At the PBEsol level, Co5Pt3Pd2 intermetallic (P4/mmm) shows a lattice constant a of 2.646 Å and a lattice constant c of 18.35 Å.

According to HSE06, TaNiP (tantalum nickel phosphide) (Pnma) has a density of states within about 0.4 eV of the Fermi level of 0.193 states/eV per atom.

At the PBEsol level, SnZr2STe4Se (Cm) shows a transverse speed of sound in a polycrystal of 1.406 km/s and an elastic Debye temperature of 153.9 K.

According to PBEsol, Cl substituting for N (next to 3 Nb and 3 Ta) in TaNb2CN2 (P-6m2) (1 in 16) has a density of states within about 0.4 eV of the Fermi level of 0.333 states/eV per atom.

At the r²SCAN level, the (010) surface of Ga4AlP3Sb2 (Cm) (4.0 Å film) shows an ionization potential of 5.52 eV.

At the rVV10 level, a neutral N monovacancy (next to 2 Ge and 2 Sn) in Sn2Ge3SiN8 (Imm2) (28-atom cell, chemical potentials of the pure elements) (remark: doubtful: it includes the strain energy of another functional's geometry) shows a formation energy of 1.18 eV.

At the LDA level, Ge incorporated on the N sublattice in Ga4NAs2Sb (I-42m) (substituted fraction x = 1/4) (remark: doubtful: it includes the strain energy of another functional's geometry) shows a substitution energy of 1.57 eV.

At the r²SCAN level, the (110) surface of Ir4Zn5 intermetallic (I4/mmm) (16.9 Å thick film) shows a density of states within about 0.2 eV of the Fermi level of 0.691 states/eV per atom.